DFT results

| compound | symmetry | method | result |
|---|---|---|---|
| rhombohedral ordered Mg0.4Zn0.6 | R-3m | DFT (r2SCAN) | mean density of states in a window of roughly ±0.2 eV centred on E_F 0.355 states/eV per atom |
| orthorhombic Mo2RhAl | Pmmm | MS-PBEl | mean density of states in a window of roughly ±0.2 eV centred on E_F 0.548 states/eV per atom; average electron speed at the Fermi level 4.529 10⁵ m/s |